Calculated properties

Pd₅Y₃Si (space group Imma) by r2SCAN → unscreened plasma energy of free electrons 2.97 eV, least unscreened plasma energy over polarisations 2.42 eV, lowest plasmon 11.13 eV, plasmonic quality −ε1/ε2 at 633 nm 0.16, sunlight absorbed by an opaque piece 44 %, daylight through a 10 nm film 32 %
Mo₅V₄ (space group C2/m) by r2SCAN → unscreened plasma energy of free electrons 5.91 eV, least unscreened plasma energy over polarisations 5.68 eV, lowest plasmon 11.17 eV, plasmonic quality −ε1/ε2 at 633 nm 0.05, sunlight absorbed by an opaque piece 33 %, daylight through a 10 nm film 14 %
Sc4FeGa12 (space group Im-3m) by r2SCAN → unscreened plasma energy of free electrons 3.95 eV, lowest plasmon 14.67 eV, plasmonic quality −ε1/ε2 at 633 nm 0.16, sunlight absorbed by an opaque piece 36 %, daylight through a 10 nm film 19 %, mean interband ε2 from 800 to 2500 nm 52
Bi₂AgSc (space group P4/nmm) by r2SCAN+rVV10 → unscreened plasma energy of free electrons 4.73 eV, least unscreened plasma energy over polarisations 3.27 eV, lowest plasmon 13.72 eV, plasmonic quality −ε1/ε2 at 633 nm 0.16, sunlight absorbed by an opaque piece 37 %, daylight through a 10 nm film 19 %
Yb2SnGe2 (space group P4/mbm) by r2SCAN → unscreened plasma energy of free electrons 2.90 eV, least unscreened plasma energy over polarisations 2.50 eV, lowest plasmon 14.13 eV, sunlight absorbed by an opaque piece 42 %, daylight through a 10 nm film 19 %, width of hyperbolic range 0.00 eV
ZnIr₅Sc₄ (space group P4/mmm) by r2SCAN → unscreened plasma energy of free electrons 4.90 eV, lowest plasmon 13.18 eV, plasmonic quality −ε1/ε2 at 633 nm 0.47, sunlight absorbed by an opaque piece 40 %, daylight through a 10 nm film 36 %, width of hyperbolic range 0.00 eV
Au8In2Al (space group Immm) by r2SCAN → unscreened plasma energy of free electrons 6.77 eV, least unscreened plasma energy over polarisations 5.68 eV, plasmonic quality −ε1/ε2 at 633 nm 0.79, sunlight absorbed by an opaque piece 26 %, daylight through a 10 nm film 24 %, width of hyperbolic range 0.00 eV
Sc3IrIn3Si2 (space group P-62m) by r2SCAN → unscreened plasma energy of free electrons 2.85 eV, least unscreened plasma energy over polarisations 2.79 eV, lowest plasmon 14.21 eV, sunlight absorbed by an opaque piece 51 %, daylight through a 10 nm film 24 %, width of hyperbolic range 0.00 eV